hydroxylated monoclinic ZrO2(001), with 7.5 bridging OH per nm², reaction O-Zr(NMe2)3* + H2O → O-Zr(NMe2)2(OH)* + HNMe2 (co-reactant's ligand exchange; following O-H* + Zr(NMe2)4 → O-Zr(NMe2)3* + HNMe2; the grafted Zr is bonded to two O and one OH of the surface), in-plane supercell area of 1.07 nm² by r2SCAN+rVV10 (remark: charges from the smooth valence density) => Bader charge of the reacting Zr atom at the transition state 2.59 e, Bader charge of the reacting N atom at the transition state -1.29 e, Bader charge of the reacting O atom at the transition state -1.32 e, Bader charge of the reacting H atom at the transition state 0.62 e